Calculated properties

- SnGe3S2Te2 (R-3m): MACE-MPA-0 (machine-learned potential) (remark: without LO-TO splitting) highest zone-center phonon 203 cm-1
- Zn<sub>7</sub>S<sub>3</sub>Te<sub>4</sub> (R3m): Stillinger-Weber (force field) (remark: without LO-TO splitting) highest zone-center phonon 436 cm-1
- AgGdOTe (P4/nmm): MACE-MPA-0 (machine-learned potential) (remark: without LO-TO splitting) highest zone-center phonon 430 cm-1
- C4H14Cl2CoN2O6 (P21/c): r2SCAN meta-GGA (remark: without LO-TO splitting) highest zone-center phonon 3595 cm-1
- Ta5WRu4 (P4/mmm): HSEsol (remark: without LO-TO splitting) highest zone-center phonon 216 cm-1
- ordered PtGe<sub>0.5</sub>Si<sub>0.5</sub> (P4/nmm): PET-OMat-S (machine-learned potential) (remark: without LO-TO splitting) highest zone-center phonon 399 cm-1
- NiBaGe<sub>2</sub> (Cmcm): DFT (PBEsol) (remark: without LO-TO splitting) highest zone-center phonon 228 cm-1
- K<sub>2</sub>O, 2D sheet, fixed Tl<sub>2</sub>O cell: optB88-vdW (remark: without LO-TO splitting) highest zone-center phonon 413 cm-1
- RhIrMoAl (Pmmm): PET-OMat-S (machine-learned potential) (remark: without LO-TO splitting) highest zone-center phonon 301 cm-1
- Hg4S3Se (P-4m2): Stillinger-Weber (force field) (remark: without LO-TO splitting) highest zone-center phonon 345 cm-1
- Cs<sub>2</sub>PF<sub>6</sub> (Fm-3m): SevenNet-0 (machine-learned potential) (remark: without LO-TO splitting) highest zone-center phonon 749 cm-1
- BiScO<sub>4</sub> (Cmmm): DFT (PBEsol) (remark: without LO-TO splitting) highest zone-center phonon 667 cm-1